Task: estimate the ωB97M-V/SMD//B3LYP-D4 with 12 explicit outer waters result for the single-electron reduction of the [Co(C₂H₆O₇P₂)(H₂O)₄]⁺ cation to its neutral form in water (ligand, in any protonation state: 1-hydroxyethane-1,1-diphosphonate) (remark: the method's mean absolute error on like measurements is 0.19 V).
Answer: E⁰ vs. standard hydrogen electrode 1.88 V

Task: estimate the ωB97M-V/SMD//B3LYP-D4 with no outer waters and a literature proton hydration energy result for the aqueous half-reaction [Ir(NH3)6]⁴⁺ + e⁻ ⇌ [Ir(NH3)6]³⁺ (remark: this method missed its lab check; the method's mean absolute error on like measurements is 0.49 V).
Answer: E⁰ vs. standard hydrogen electrode 3.15 V

Q: What does PBE0-D3(BJ)/SMD//B3LYP-D4 with 12 explicit outer waters give for the aqueous half-reaction [MoO3(OH)]⁻ + 2 H2O + e⁻ ⇌ [MoO(OH)5]²⁻ (remark: the method's mean absolute error on like measurements is 0.19 V)?
A: The E⁰ vs. standard hydrogen electrode is -1.07 V.

Q: What does r2SCAN-D4/SMD//B3LYP-D4 with 12 explicit outer waters give for the single-electron reduction of the [Mn(HO₂)₂(H₂O)₄]⁺ cation to its neutral form in water (ligand, in any protonation state: peroxide) (remark: the method's mean absolute error on like measurements is 0.30 V)?
A: The E⁰ vs. standard hydrogen electrode is -0.15 V.